Calculated properties

According to r2SCAN meta-GGA, LuPd2Si2 in #139 (remark: not checked against measurements) has a square of the intraband plasma energy along the a axis of 22.7 eV² and a c-axis Drude plasma energy squared of 49.3 eV².
At the r2SCAN meta-GGA level, RuSb in #62 (remark: not checked against measurements) shows a square of the intraband plasma energy along the a axis of 9.85 eV², a squared Drude plasma frequency (ħω_p)² along b of 20.9 eV² and a c-axis Drude plasma energy squared of 12.9 eV².
According to RPBE, MgPd5P in #123 (remark: not checked against measurements) has a square of the intraband plasma energy along the a axis of 13.8 eV² and a c-axis Drude plasma energy squared of 19.2 eV².
According to r2SCAN meta-GGA, gamma-TiCu (remark: not checked against measurements) has a square of the intraband plasma energy along the a axis of 21.3 eV² and a c-axis Drude plasma energy squared of 13.3 eV².
At the DFT (PBEsol) level, Ni2B in #140 (remark: not checked against measurements) shows a square of the intraband plasma energy along the a axis of 21.2 eV² and a c-axis Drude plasma energy squared of 32.0 eV².
At the r2SCAN with spin–orbit coupling level, RhBe in #221 (remark: not checked against measurements) shows a (ħω_p)² of 76.4 eV².
According to RPBE, ScCu2 in #139 (remark: not checked against measurements) has a square of the intraband plasma energy along the a axis of 21.7 eV² and a c-axis Drude plasma energy squared of 17.3 eV².
According to DFT (PBEsol), V3PN in #63 (remark: not checked against measurements) has a square of the intraband plasma energy along the a axis of 14.9 eV², a squared Drude plasma frequency (ħω_p)² along b of 8.58 eV² and a c-axis Drude plasma energy squared of 17.5 eV².
At the RPBE level, Li2AgIn in #216 (remark: not checked against measurements) shows a (ħω_p)² of 49.4 eV².
At the r2SCAN with spin–orbit coupling level, LuRh3B2 in #191 (remark: not checked against measurements) shows a square of the intraband plasma energy along the a axis of 7.83 eV² and a c-axis Drude plasma energy squared of 57.6 eV².
At the RPBE level, Laves phase Mg2Cu3Si (remark: not checked against measurements) shows a square of the intraband plasma energy along the a axis of 19.2 eV² and a c-axis Drude plasma energy squared of 41.2 eV².
According to RPBE, δ-Pd2Al3 in P-3m1 (remark: not checked against measurements) has a square of the intraband plasma energy along the a axis of 37.3 eV² and a c-axis Drude plasma energy squared of 24.7 eV².
According to RPBE, A15 Mo3Si in Pm-3n (remark: not checked against measurements) has a (ħω_p)² of 31.0 eV².
According to r2SCAN with spin–orbit coupling, L12 Zr3Al (remark: not checked against measurements) has a (ħω_p)² of 14.0 eV².
According to RPBE, L12 Pt3Ag (remark: not checked against measurements) has a (ħω_p)² of 38.3 eV².
According to RPBE, tetragonal MoSi2 (remark: not checked against measurements) has a square of the intraband plasma energy along the a axis of 4.48 eV² and a c-axis Drude plasma energy squared of 6.93 eV².